wurtzite GaN [P63mc], Be on Ga's site next to Be on Ga's site, charge -1, spin 1/2, about Cs symmetry, nucleus: Ga with 4 N at 1.93 to 1.96 Å, 1.94 Å from the atom with the most spin, mean of 2 alike
functional: PBEsol on HSE06 geometries
remark: the isotropic part lacks core polarization
isotropic ⁶⁹Ga hyperfine coupling a: -92.2 MHz
axial ⁶⁹Ga hyperfine coupling b (A∥ = a + 2b): 1.66 MHz